Compound & Symmetry & System & Functional & Remark & Result \\
\hline
cubic Sr₂NiSbO₆ & Fm-3m & - & optB88-vdW & - & density of states within about 0.4 eV of the Fermi level 0.334 states/eV per atom \\
orthorhombic BiSbOS₂ & Cmc2₁ & - & GW (G0W0@r²SCAN) & - & calculated band gap 1.57 eV \\
triclinic Ba₂LaRuO₆ & P-1 & - & GGA-PBEsol & not the ground state & lattice constant a 5.962 Å; lattice constant b 5.969 Å; lattice constant c 6.014 Å \\
cubic antiperovskite Fe₃ZnC & - & gallium atom occupying a zinc lattice site, 1 in 8 & GGA-PBEsol & - & substitution energy -0.62 eV \\
tetragonal Ru₄NiAl₅ & P4/mmm & copper atom occupying a nickel lattice site, 1 in 4 & GGA-PBEsol & - & substitution energy 0.65 eV \\
hexagonal TaNbW₂S₈ & P-6m2 & nitrogen atom occupying a sulfur lattice site (site 2 of 4), 1 in 24 & optB88-vdW & - & density of states within about 0.4 eV of the Fermi level 0.400 states/eV per atom \\
VOF2 & Imm2 & sheet, 1 layer & r²SCAN+D3(BJ) & - & electron affinity 6.11 eV \\
Ga2Al3PAs4 & R3m & - & PET-MAD-S 1.6 (machine-learned potential) & - & elastic constant C44 36.44 GPa; Poisson's ratio (Hill average) 0.249; Vickers hardness (empirical estimate) 6.250 GPa; longitudinal speed of sound in a polycrystal 5.500 km/s; transverse speed of sound in a polycrystal 3.181 km/s; elastic Debye temperature 373.1 K \\